First-principles data

According to GGA-PBEsol, ordered InP0.2As0.6Sb0.2(11-20) surface (space group R3m, #160) (4.3 Å thick film) has an electron affinity of 3.65 eV.
According to DFT-LDA, a (010) slab of CdSb (cadmium monoantimonide) (space group Pbca, #61) (4.1 Å thick film) has an electron affinity of 3.84 eV.
At the BLYP level, a sheet of rucklidgeite (PbBi2Te4) (space group R-3m) (2 layers) shows an electron affinity of 4.12 eV.
According to r²SCAN, 2H-ScCuO2(11-20) surface (space group P63/mmc, #194) (8.0 Å thick film) has an electron affinity of 1.73 eV.
According to r2SCAN+SOC, InBTeF4(110) surface (space group F-43m, #216) (5.4 Å thick film) (remark: doubtful: the cells may differ in a second way, such as a distortion that only some of them made, so their differences needn't come from the stated change) has an electron affinity of 7.33 eV.
At the GGA-PBE level, a neutral Mg vacancy in a sheet of CaMg2I6 (27-atom cell) (remark: doubtful) shows an electron affinity of 4.50 eV.
According to GGA-PBE, ordered PbS0.6Se0.4(100) surface (space group Imm2, #44) (4.3 Å thick film) has an electron affinity of 3.08 eV.
According to DFT-LDA, K2PtS2(010) surface (space group Immm, #71) (10.3 Å thick film) has an electron affinity of 4.09 eV.
At the r2SCAN+rVV10 level, an atomically thin sheet of AgP2BiSe6 (space group R-3, #148) (2-layer) shows an electron affinity of 3.97 eV.
According to HSE06@PBE, InGaAlSb3(010) surface (space group Imm2, #44) (8.9 Å thick film) has an electron affinity of 3.74 eV.
At the PBE0@PBE level, ordered Sn0.5Ge0.5O2(010) surface (space group Cmmm, #65) (6.6 Å thick film) shows an electron affinity of 5.85 eV.
According to r²SCAN, the (010) surface of GeSiO4 (space group P21/c) (6.6 Å film) has an electron affinity of 5.08 eV.
According to optB88-vdW, an atomically thin sheet of BiP2V3C6 (remark: doubtful) has an electron affinity of 5.80 eV.
At the DFT-LDA level, an atomically thin sheet of WSeTe (space group R3m, #160) (1 monolayer) (remark: doubtful) shows an electron affinity of 4.09 eV.
According to r2SCAN+D4, Sr2CN2Cl2(010) surface (space group C2/m, #12) (4.2 Å thick film) has an electron affinity of 1.61 eV.
According to DFT-LDA, Si5C3Ge2(100) surface (space group C2, #5) (7.6 Å thick film) has an electron affinity of 4.42 eV.
At the WC level, wurtzite boron monophosphide(10-10) surface (space group P63mc, #186) (8.3 Å thick film) shows an electron affinity of 4.25 eV.
Experimentally, CdSe (hexagonal, P63mc) has an electron affinity of 4.95 eV. According to BLYP+D3(BJ), zincblende cadmium(II) selenide(110) surface (12.9 Å thick film) has an electron affinity of 4.22 eV.
At the GGA-PBEsol level, the (100) surface of Mg2SnSiN4 (space group I-4) (9.4 Å film) shows an electron affinity of 5.08 eV.
At the GGA-PBE level, the (11-20) surface of Sr2H3I (space group P-3m1) (8.5 Å film) shows an electron affinity of 1.31 eV.
At the GGA-PBE level, an atomically thin sheet of Si2CO2 shows an electron affinity of 4.38 eV.
At the HSE06@PBE level, an atomically thin sheet of ordered Sb2S1.5Te1.5 shows an electron affinity of 4.53 eV.
According to GGA-PBE, an atomically thin sheet of ordered W0.5Mo0.5SSe (space group Cm, #8) (1 monolayer) has an electron affinity of 3.88 eV.
According to GGA-PBE, an atomically thin sheet of ordered SnSe1.5S0.5 has an electron affinity of 5.38 eV.